F on O's site in amorphous In-Zn oxide (In:Zn = 1:3), at an O site originally bonded to Zn at 1.92 Å, Zn at 2.15 Å, In at 2.17 Å, In at 2.43 Å by HSE06 (relaxed in HSE06) (remark: a learned potential made the glass; not checked against measurements; one site in one model) -> reaction energy of filling the O vacancy (negative if favourable) (from ½F2, charge 0 when empty and +1 when filled, Fermi level at the conduction band minimum) -4.44 eV, reaction energy of filling the O vacancy (negative if favourable) (from ½F2, charge +2 when empty and +1 when filled, Fermi level at the conduction band minimum) -4.35 eV
Cl on O's site in amorphous InGaZnO4 of low density (5.53 g/cm³), at an O site originally bonded to Ga at 1.87 Å, In at 2.11 Å, In at 2.24 Å, In at 2.42 Å by r2SCAN (remark: a learned potential made the glass; not checked against measurements; one site in one model; includes a lasting rearrangement of the glass) -> reaction energy of filling the O vacancy (negative if favourable) (from ½Cl2, charge 0 when empty and +1 when filled, Fermi level at the conduction band minimum) -1.51 eV, reaction energy of filling the O vacancy (negative if favourable) (from ½Cl2, charge +2 when empty and +1 when filled, Fermi level at the conduction band minimum) -1.11 eV